* reaction Rh(Cp)* + O* → Rh(cyclo[CCHCHCHCH])* + OH* on Rh(211): harmonic transition-state theory on optB88-vdW//rev-vdW-DF2 (remark: the same calculation in rev-vdW-DF2 missed its lab check on barriers) log10 of the forward rate constant in s⁻¹ (200 °C, per site at unit coverages) 0.7, log10 of the forward rate constant in s⁻¹ (300 °C, per site at unit coverages) 2.8, log10 of the forward rate constant in s⁻¹ (400 °C, per site at unit coverages) 4.3, log10 of the backward rate constant in s⁻¹ (300 °C, per site at unit coverages) 3.4
* Si(100)(2×1)-H, one H atop each dimer atom, etch step (*Si)2(*SiH)SiH + F2(g) → (*Si)2(*SiH)SiF + HF(g) (F2 replacing H), 1.18 nm² surface cell: HSE06-D3(BJ)//r2SCAN+rVV10 (remark: r2SCAN+rVV10 missed its lab check on barriers; a lower path may exist; no saddle was found) overall barrier (largest rise from any state to a later one, desorption included) 0.33 eV
* NiZnSb [F-43m], (001) top surface, current in that plane and perpendicular to [110], single crystal with fully diffuse surfaces: r2SCAN + a Boltzmann size-effect model (remark: not checked against measurements; its bulk resistivity comes from a calculation that missed its lab check) square-wire resistivity at 295 K (5 nm wide) 29.0 μΩ cm, square-wire resistivity at 295 K (10 nm wide) 18.0 μΩ cm, square-wire resistivity at 295 K (20 nm wide) 12.5 μΩ cm
* zinc-blende AlAs, phosphorus-on-arsenic substitution (P_As), neutral defects at 1e20 cm⁻³: PBEsol (partly with r2SCAN force constants) + T-matrix and Boltzmann transport (remark: the same calculation in r2SCAN missed its lab check) mean phonon-defect scattering rate from the force-constant change alone (0.5 THz) 0.00028 ns⁻¹, mean phonon-defect scattering rate from the force-constant change alone (1 THz) 0.0056 ns⁻¹, mean phonon-defect scattering rate from the force-constant change alone (1.5 THz) 0.049 ns⁻¹, mean phonon-defect scattering rate from the force-constant change alone (2 THz) 0.40 ns⁻¹, mean phonon-defect scattering rate from the force-constant change alone (3 THz) 5.4 ns⁻¹, mean phonon-defect scattering rate from the force-constant change alone (4 THz) 8.2 ns⁻¹